Calculated properties

| compound | case | theory | remark | sublimation entropy at 298 K and 1 bar [J/(mol K)] |
|---|---|---|---|---|
| solid W(C5H12N2S)(CO)5 (C5H12N2S has SMILES CN(C)C(=S)N(C)C) | molecular crystal, sp. gr. P21/c, Z(primitive) = 4 | rev-vdW-DF2 | this method missed its lab check on differences between like compounds; probably too high, as the crystal has no thermal expansion or disorder | 258 |
| the sublimation 2 SnCl2(s) → Sn2Cl4(g) | chain structure, space group Pnma, 4 formula units per primitive cell | rev-vdW-DF2 | this method missed its lab check on differences between like compounds; probably too high, as the crystal has no thermal expansion or disorder; the crystal's vibrations may need more k-points | 198 |
| 1/2 Mo2Cl10(s) → MoCl5(g) | molecular crystal, sp. gr. C2/m, Z(primitive) = 3 | rev-vdW-DF2 | this method missed its lab check on differences between like compounds; probably too high, as the crystal has no thermal expansion or disorder; the crystal's vibrations may need more k-points; the crystal's electronic state is unsure | 195 |
| solid Zn(tmeda)Cl2 | molecular crystal, sp. gr. P21/c, Z(primitive) = 4 | rev-vdW-DF2 | this method missed its lab check on differences between like compounds; probably too high, as the crystal has no thermal expansion or disorder | 204 |
| sublimation reaction 2 ZrCl4(s) → Zr2Cl8(g) | polymeric chains, space group P2/c, 2 formula units in the primitive cell | rev-vdW-DF2 | this method missed its lab check on differences between like compounds; probably too high, as the crystal has no thermal expansion or disorder | 257 |
| solid Ga2(tmeda)(Me)6 | molecular crystal, sp. gr. P21/c, Z(primitive) = 2 | rev-vdW-DF2 | this method missed its lab check on differences between like compounds; probably too high, as the crystal has no thermal expansion or disorder; a very soft mode may overstate the entropy and pressure | 256 |
| sublimation Ga2(mmp)2Cl4(s) → Ga2(mmp)2Cl4(g) | molecular crystal, sp. gr. P21/c, Z(primitive) = 2 | rev-vdW-DF2 | this method missed its lab check on differences between like compounds; probably too high, as the crystal has no thermal expansion or disorder | 244 |
| solid Ni(S2CNEt2)2 | molecular crystal, sp. gr. P21/c, Z(primitive) = 2 | rev-vdW-DF2 | this method missed its lab check on differences between like compounds; probably too high, as the crystal has no thermal expansion or disorder | 249 |
| solid phase of Mn(CO)4(NO) | molecular crystal, sp. gr. C2/c, Z(primitive) = 2 | rev-vdW-DF2 | this method missed its lab check on differences between like compounds; probably too high, as the crystal has no thermal expansion or disorder; the crystal's bond lengths may be wrong, to judge by measurements | 191 |
| solid C10H32Si6 (SMILES C[SiH]1[Si](C)(C)[Si](C)(C)[SiH](C)[Si](C)(C)[Si]1(C)C) | molecular crystal, sp. gr. P21/c, Z(primitive) = 2 | rev-vdW-DF2 | this method missed its lab check on differences between like compounds; probably too high, as the crystal has no thermal expansion or disorder | 232 |
| the sublimation 1/2 Zr2(acac)2(OiPr)6(s) → ZrC14H28O5(g) | molecular crystal, space group P-1, 1 formula unit per primitive cell | rev-vdW-DF2 | this method missed its lab check on differences between like compounds; probably too high, as the crystal has no thermal expansion or disorder; the volume may be wrong, to judge by measurements | 307 |
| the sublimation Mg2(dmamp)2(acac)2(s) → Mg2(dmamp)2(acac)2(g) | molecular crystal, space group P-1, 1 formula unit per primitive cell | rev-vdW-DF2 | this method missed its lab check on differences between like compounds; probably too high, as the crystal has no thermal expansion or disorder | 285 |